First-principles data

MoNbS4 in Pmma (at a pressure of 2 GPa) was studied in rVV10, where its unit-cell parameter a equals 11.94 Å, its cell length b equals 3.282 Å, its unit cell dimension c equals 5.691 Å, its mass per unit volume equals 4.722 g/cm3 and its average nearest-neighbour interatomic distance equals 2.447 Å.